Calculated properties

1. AlB2-type HfB2 in P6/mmm, Pb substituting for Hf, 25% Pb: DFT (PBEsol) density of states within about 0.4 eV of the Fermi level 0.154 states/eV per atom
2. tetragonal TiZrCN in P4/mmm, neutral Ti vacancy, supercell of 32 atoms: DFT (PBEsol) density of states within about 0.4 eV of the Fermi level 0.243 states/eV per atom
3. delta-AuSn in P63/mmc, Al dopant on a Sn site, x_Al = 12.5%: DFT (PBEsol) density of states within about 0.4 eV of the Fermi level 0.341 states/eV per atom
4. NiAl3 in Pnma, Ga substituting for Al (9-fold site), 4.17% Ga: optB88-vdW density of states within about 0.4 eV of the Fermi level 0.291 states/eV per atom
5. monoclinic W3MoTe8 in Pm, neutral Te vacancy (site 8 of 8), supercell of 24 atoms: optB88-vdW density of states within about 0.4 eV of the Fermi level 0.358 states/eV per atom
6. PtNi3Si4 in R3, Al substituting for Si (next to 6 Ni, 1 Pt and 6 Si), 6.25% Al: DFT (PBE) density of states within about 0.4 eV of the Fermi level 0.385 states/eV per atom
7. tetragonal Sr2TiNbO6 in P4/mmm: DFT (PBEsol) density of states within about 0.4 eV of the Fermi level 0.204 states/eV per atom
8. cubic Ni4Al3In in Im-3m, Ga dopant on an In site, substituted fraction x = 1/4: DFT (PBEsol) density of states within about 0.4 eV of the Fermi level 0.456 states/eV per atom
9. Sn2GeSi in P3m1: optB88-vdW (remark: doubtful) density of states within about 0.4 eV of the Fermi level 0.136 states/eV per atom
10. ZrVC2 in R-3m, Ta substituting for V, 1 in 7: DFT (PBEsol) density of states within about 0.4 eV of the Fermi level 0.402 states/eV per atom
11. trigonal In2GaAs2Sb in P3m1, Sn dopant on an In site (next to 4 As), x_Sn = 12.5%: r2SCAN meta-GGA density of states within about 0.4 eV of the Fermi level 0.121 states/eV per atom
12. cubic LiPdAl2 in Fm-3m: r2SCAN meta-GGA density of states within about 0.4 eV of the Fermi level 0.203 states/eV per atom
13. bcc W, neutral interstitial O, supercell of 32 atoms: DFT (PBE) density of states within about 0.4 eV of the Fermi level 0.484 states/eV per atom
14. RuTi in R-3m: DFT-LDA density of states within about 0.4 eV of the Fermi level 0.293 states/eV per atom
15. MnZn5O6 in P3m1, Ga substituting for Zn (site 4 of 5), 20% Ga: DFT (PBE) density of states within about 0.4 eV of the Fermi level 0.096 states/eV per atom, spin polarisation near the Fermi level 16.04 %, net spin moment of the cell 5.005 μB, largest spin moment on one atom 3.938 μB
16. hP12-WB2 in P63/mmc, Ta dopant on a W site, x_Ta = 6.25%: r2SCAN meta-GGA density of states within about 0.4 eV of the Fermi level 0.262 states/eV per atom
17. orthorhombic TaNb2CN2 in Immm, neutral Nb vacancy, supercell of 30 atoms: optB88-vdW density of states within about 0.4 eV of the Fermi level 0.366 states/eV per atom
18. MgCu2 Laves phase, neutral Cu-on-Mg antisite, supercell of 24 atoms: DFT (PBE) density of states within about 0.4 eV of the Fermi level 0.365 states/eV per atom
19. rhombohedral Ca2Ir3O8 in R-3m: DFT (PBE) (remark: doubtful: the average over energy may be far from the value at the Fermi level itself, and can even change the other way) density of states within about 0.4 eV of the Fermi level 0.489 states/eV per atom
20. cubic Zr3TiN4 in Pm-3m, neutral Zr-on-Ti antisite, supercell of 32 atoms: DFT (PBE) density of states within about 0.4 eV of the Fermi level 0.364 states/eV per atom
21. monoclinic WMo3STe7 in Pm, neutral Mo vacancy (site 2 of 3), supercell of 48 atoms: r2SCAN meta-GGA density of states within about 0.4 eV of the Fermi level 0.336 states/eV per atom
22. hexagonal CaFeOS in P63mc, neutral Fe vacancy, supercell of 32 atoms: DFT (PBEsol) (remark: not the ground state) density of states within about 0.4 eV of the Fermi level 0.554 states/eV per atom, spin polarisation near the Fermi level -62.64 %, net spin moment of the cell 29.27 μB, largest spin moment on one atom 2.991 μB
23. rhombohedral AlCu in R-3m: DFT (PBEsol) density of states within about 0.4 eV of the Fermi level 0.336 states/eV per atom
24. monoclinic Si5C3 in Pm: DFT-LDA density of states within about 0.4 eV of the Fermi level 0.134 states/eV per atom
25. orthorhombic Cu3RhCo2Al6 in Cmmm: vdW-DF2 density of states within about 0.4 eV of the Fermi level 0.459 states/eV per atom, spin polarisation near the Fermi level -14.54 %
26. 1T-NbS2 in P-3m1, neutral native S interstitial, biaxially strained by +1% in the (0001) plane, cell of 27 atoms: GFN1-xTB (tight binding) (remark: doubtful: it relaxed to a cell whose proportions differ from the given one's by over 8%) density of states within about 0.4 eV of the Fermi level 0.882 states/eV per atom
27. SrAl4 in I4/mmm, Ba substituting for Sr, 1 in 5: DFT (PBEsol) density of states within about 0.4 eV of the Fermi level 0.300 states/eV per atom
28. D022 TaAl3 in I4/mmm: DFT-LDA density of states within about 0.4 eV of the Fermi level 0.190 states/eV per atom
29. Ti2HfCN2 in P3m1, V substituting for Ti (next to 3 C and 3 N), 25% V: DFT-LDA density of states within about 0.4 eV of the Fermi level 0.393 states/eV per atom
30. Ge3Si2C3 in P3m1: DFT (PBE) density of states within about 0.4 eV of the Fermi level 0.121 states/eV per atom
31. trigonal NbSnS4 in P3m1, vanadium dopant on a Nb site, substituted fraction x = 1/4: DFT (PBE) density of states within about 0.4 eV of the Fermi level 0.301 states/eV per atom, spin polarisation near the Fermi level 23.47 %, net spin moment of the cell 2.488 μB, largest spin moment on one atom 1.681 μB
32. tetragonal AlGaP2 in P4/mmm, neutral native P interstitial, supercell of 32 atoms: DFT (PBEsol) density of states within about 0.4 eV of the Fermi level 0.300 states/eV per atom